DFT results

| crystal | space group | system | functional | remark | result | expt. |
|---|---|---|---|---|---|---|
| BiNa₂LaS₄ | P2/m, No. 10 | - | MACE-MPA-0 (machine-learned potential) | - | bulk modulus 37 GPa | - |
| Al₇Co₂Nb₂Ta | Cm, No. 8 | - | rMS-RPBEl | - | density of states within about 0.4 eV of the Fermi level 0.628 states/eV per atom | - |
| TaZrTiSe₆ | P3m1, No. 156 | - | BEEF-vdW | - | volume 25 Å³ per atom | - |
| Fe7Pd9 | I4/mmm | +0.5% biaxial strain in the (110) plane | HSE | not the ground state | density of states within about 0.4 eV of the Fermi level 0.197 states/eV per atom; spin polarisation near the Fermi level 8.93 %; largest spin moment on one atom 3.552 μB | - |
| PtSSe | P3m1, No. 156 | at 6 GPa | r2SCAN+D3(BJ) | - | lattice constant a 3.629 Å; lattice constant c 18.42 Å; density 9.675 g/cm³; mean distance to the nearest neighbour 2.429 Å; shortest distance from Se to its first shell of neighbours 2.466 Å; longest distance from Se to its first shell of neighbours 2.475 Å | - |
| Cr₂MnSiSe₆ | R3, No. 146 | - | r²SCAN | - | volume 21 Å³ per atom | - |
| In2TiBr2I4 | C2/m | on the lattice of In2ZrBr2I4 | HSE | - | mean electron effective mass 1.46 electron masses | - |
| Co2AsO6 | P-31m | - | GGA-PBEsol | - | volume 9 Å³ per atom | - |
| ScMnIr | Imma | - | PET-OMat-S (machine-learned potential) | doubtful: it relaxed to a cell whose proportions differ from the given one's by over 8% | bulk modulus 148 GPa | - |
| NiCeSi | I4₁md, No. 109 | - | HISS | - | volume 18 Å³ per atom | - |
| YGaBr6 | Fm-3m | - | r²SCAN | - | formation energy -1.4 eV per atom | - |
| C₂₀H₁₀I₈O₄ | P1̄, No. 2 | - | TASK | - | calculated smallest direct gap 2.348 eV | - |
| Bi₂TiSb | Cmc2₁, No. 36 | on the lattice of HfBi2Sb | AM05 | - | calculated band gap 0.0 eV | - |
| Ni₇Ge | P6̄m2, No. 187 | - | HISS | - | density of states within about 0.2 eV of the Fermi level 0.236 states/eV per atom; spin polarisation near the Fermi level -11.13 %; largest spin moment on one atom 0.863 μB | - |
| PdRhV₂ | P4/mmm, No. 123 | - | optB88-vdW | - | density of states within about 0.2 eV of the Fermi level 1.018 states/eV per atom; mean Fermi velocity 3.588 10⁵ m/s | - |
| C₁₀H₁₀F₆ClN₂P | C2/m, No. 12 | - | r2SCAN+D3(BJ) | - | calculated band gap 4.6 eV | - |
| L12 FePd3 | Pm-3m | -2.4% uniaxial strain along [110] | PBEsol+SOC | - | net magnetic moment 1.1 μB per atom | unstrained FePd3 (Cu3Au type, Pm-3m): saturation moment per atom 1 μB (approximate value) |
| ordered ZnIn₀.₅Al₁.₅O₄ | Cm, No. 8 | - | SCAN | - | calculated band gap 2.7 eV | - |
| NbIr₂VO₈ | Cmm2, No. 35 | - | PET-OMat-S (machine-learned potential) | - | shear modulus (Hill average) 93.13 GPa; Young's modulus (Hill average) 245.1 GPa; Poisson's ratio (Hill average) 0.316; longitudinal speed of sound in a polycrystal 6.544 km/s; transverse speed of sound in a polycrystal 3.396 km/s; elastic Debye temperature 505.1 K | - |
| FeSc₂Mg | P4/mmm, No. 123 | +1% biaxial strain in the (001) plane | SevenNet-0 (machine-learned potential) | - | energy relative to the unstrained cell 1.221 meV/atom; mean in-plane stress, positive in tension 0.993 GPa | - |
| ordered CuBS₀.₅Se₁.₅ | Pc, No. 7 | - | MS0 | doubtful: it includes the strain energy of another functional's geometry | formation energy -0.2 eV per atom | - |
| MoNb₃Se₂Te₆ | P3m1, No. 156 | -0.5% uniaxial strain along [1-100] | r2SCAN+rVV10 | - | mean transverse strain 0.153 % | - |
| NaLiRu2Se6 | C2 | - | GGA-PBEsol | - | volume 21 Å³ per atom | - |
| InBiF₆ | P3̄, No. 147 | - | r²SCAN | - | mean electron effective mass 0.84 electron masses | - |
| C₃H₉ClPb | P2₁/m, No. 11 | - | rVV10 | - | volume 12 Å³ per atom | - |
| Ag₂BaSi | P6₃/mmc, No. 194 | - | r²SCAN | - | density of states within about 0.2 eV of the Fermi level 0.393 states/eV per atom | - |
| Ge₄TeF₆ | R3, No. 146 | - | vdW-DF-C09 | - | mean electron effective mass 0.68 electron masses | - |
| Al₅NiPtRu₃ | P4mm, No. 99 | +3% shear strain between [001] and [100] | HSE | - | density of states within about 0.2 eV of the Fermi level 0.221 states/eV per atom; energy relative to the unstrained cell 4.095 meV/atom; shear stress 3.340 GPa | - |
| Ir₃PtZr₂Si₄ | P4̄m2, No. 115 | - | PET-OMat-S (machine-learned potential) | - | bulk modulus 200 GPa | - |
| ordered SrAuP₀.₅As₀.₅ | P6̄m2, No. 187 | -1.2% uniaxial strain along [11-20] | PBEsol+D3 | - | volume 23 Å³ per atom | - |
| Ti₃Zr₂Ge₄ | P2₁/c, No. 14 | at 8 GPa | MS-PBEl | - | calculated band gap 0.0 eV | - |
| CH4N2Se | Pnma | on the lattice of CH4N2S | DD-RSH-CAM | - | calculated band gap 5.6 eV | - |